{"compound": "Nb4PdPt3Ge4", "space_group": "Pm", "method": "PET-OMat-S (machine-learned potential)", "volume [Å³ per atom]": 16.3}
{"compound": "MoVTa", "space_group": "P4/nmm", "system": "(100) facet, 7.8 Å film", "method": "TM", "work function [eV]": 4.00}
{"compound": "BaLiP", "space_group": "P63/mmc", "system": "(11-20) facet, 9.0 Å film", "method": "DFT-r2SCAN", "surface energy [J/m²]": 0.76}
{"compound": "Pt3Ti2S5Se5", "space_group": "Cm", "system": "nanosheet, 1 layer", "method": "r2SCAN+D3(BJ)", "cleavage energy [J/m²]": 0.38}
{"compound": "LaSeCl", "space_group": "Pnma", "system": "(100) facet, 15.0 Å film", "method": "DFT (LDA)", "calculated band gap [eV]": 1.08}
{"compound": "AuAl7", "space_group": "Fm-3m", "system": "neutral C interstitial, 64-atom cell", "method": "DFT-r2SCAN", "density of states within about 0.4 eV of the Fermi level [states/eV per atom]": 0.334}
{"compound": "Fe3As", "space_group": "P63/mmc", "method": "MACE-MPA-0 (machine-learned potential)", "formation energy [eV per atom]": 0.02}
{"compound": "Sc3Se", "space_group": "Cmcm", "system": "(001) surface, 8.5 Å film", "method": "DFT-PBEsol", "surface energy [J/m²]": 1.55}
{"compound": "AlGa2PAs2", "space_group": "P3m1", "system": "neutral gallium vacancy defect (site 1 of 4), 48-atom cell", "method": "DFT-r2SCAN", "mean outward shift of the defect site's first shell of neighbours [Å]": -0.111, "largest shift of a host atom [Å]": 0.150}
{"compound": "RuV5Si2", "space_group": "P-4m2", "system": "aluminum substituting for silicon, 1 in 8", "method": "PET-OMAD-S (machine-learned potential)", "substitution energy [eV]": 1.29}
{"compound": "KBa3Nb4O12", "space_group": "P4/mmm", "system": "neutral Nb vacancy, 40-atom cell", "method": "vdW-DF-cx", "density of states within about 0.4 eV of the Fermi level [states/eV per atom]": 0.103}
{"compound": "ordered Zr0.5Ti0.5PdCuAl", "space_group": "P-4m2", "method": "DFT-PBEsol", "density of states within about 0.4 eV of the Fermi level [states/eV per atom]": 0.457}